Tl2Pd3Se4 (Fmmm) was studied in MACE-MPA-0 (machine-learned potential) (remark: doubtful: it relaxed to a cell whose proportions differ from the given one's by over 8%; without LO-TO splitting), where its ω_max(Γ) equals 240 1/cm.
B3 Mn2 (P63/mmc, #194) was studied in HISS (remark: without LO-TO splitting), where its ω_max(Γ) equals 896 1/cm.
Br2 Cl4 Rb2 S1 (I4/mmm, #139) was studied in DFT (PBEsol) (remark: without LO-TO splitting), where its ω_max(Γ) equals 341 1/cm.
Cu2P2O7 (P21/c) was studied in PET-OMat-S (machine-learned potential) (remark: without LO-TO splitting), where its ω_max(Γ) equals 1090 1/cm.
Within PET-OMAD-S (machine-learned potential), N2 Pb1 Si1 V4 (P2/m, #10) (remark: without LO-TO splitting) is found to have an ω_max(Γ) of 677 1/cm.
Cu5Zn4Al (P4/mmm) was studied in DFT (PBEsol) (remark: without LO-TO splitting), where its ω_max(Γ) equals 304 1/cm.
Within PET-OMAD-S+D3(BJ) (machine-learned potential), BiGaTeO6 (P312) (remark: without LO-TO splitting) is found to have an ω_max(Γ) of 682 1/cm.
Fe2Co3PdNi2 (Cmmm) was studied in DFT-LDA (remark: without LO-TO splitting), where its ω_max(Γ) equals 295 1/cm.